Computed values

Task: estimate the rev-vdW-DF2 result for the transfer of one hydrogen atom from adsorbed (CH$_3$)$_3$CN to the Mo/N-terminated β-Mo$_2$N(001) surface to leave adsorbed CH$_3$C(CH$_2$)(CH$_3$)N.
Answer: length of the breaking C-H bond in the transition state 1.50 Å, magnitude of the imaginary vibrational wavenumber at the saddle point, slab kept rigid 966 cm^-1, net charge on the adsorbate at the saddle point (Bader partitioning) -1.18 e and zero-point energy contribution to the forward activation barrier -0.16 eV

Q: What does PBE0-D3(BJ)//ωB97X-D3(BJ) give for gaseous ReO2F3 (name: trifluorodioxorhenium) (remark: not checked against measurements)?
A: The vertical IP is 13.34 eV, the adiabatic ionization energy is 12.68 eV, the VEA is 2.54 eV, the adiabatic electron affinity is 3.02 eV and the VDE of the anion is 3.67 eV.

Q: What does optB88-vdW//r2SCAN+rVV10 give for the reaction Hf(NMe2)4 → Hf(NMe2)3* + NMe2* (Hf(NMe2)4 = tetrakis(dimethylamido)hafnium) at a full inhibitor layer of trimethoxy(propyl)silane (bound by Si(nPr)(OMe)3 → SiC6H15O3* + ½ H2; 1.9 per nm²) on clean ruthenium (0001) surface (1.57 nm² periodic slab model) (remark: not checked against measurements; from a constrained structure, not a true saddle)?
A: The transition-state energy referenced to the reactants at infinite separation is 1.84 eV, the activation energy E$_a$ referenced to the adsorbed state is 2.80 eV and the transition-state energy difference between the inhibited and uninhibited surfaces (inhibited − uninhibited, each at its best site) is 4.40 eV.

Task: estimate the DFT (r2SCAN) result for aluminum nitride (P6$_3$mc, hexagonal) (wurtzite, equibiaxial tensile strain in the (0001) plane, out-of-plane stress relaxed).
Answer: stiffness of the softest long-wavelength acoustic mode at 7% biaxial strain 42.2 GPa

Task: estimate the r2SCAN-D4//ωB97X-D3(BJ) result for gaseous Mo(C2H5)Cl3 (remark: the singlet is spin-contaminated, so the true gap may be twice this).
Answer: ΔE(triplet → singlet) 52.5 kJ/mol

Q: What does DFT (r2SCAN) give for B on Si's site next to a vacancy of C in 4H-SiC (P63mc) (4H polytype, charge -1, on the C site with 4 Si at 1.88 to 1.90 Å and the Si site with 4 C at 1.88 to 1.89 Å, atom: C with 1 B at 1.63 Å and 3 Si at 1.90 to 1.92 Å, 1.6 Å from the defect) (remark: the vacancy's electrons may be shared out unevenly)?
A: The C Bader charge q (ground state) is -2.62 e and the change in C Bader charge relative to the perfect crystal is 0.11 e.

Task: estimate the hybrid DFT (HSE06) result for interstitial Ti in α-AlF3 (R-3c) (remark: the guest may have taken a host atom's site).
Answer: r$_{min}$(Ti–F), charge state q = +4 1.78 Å

Task: estimate the PBEsol on HSE06 geometries result for Zn on Al's site in alpha-Al2O3 (R-3c) (charge +1, spin 1, about C3 symmetry, nucleus: Al with 6 O at 1.84 to 1.98 Å, 1.9 Å from the atom with the most spin, mean of 3 alike) (remark: the sign means little, as η is near 1).
Answer: aluminum-27 nuclear quadrupole coupling eQV_zz/h -1.87 MHz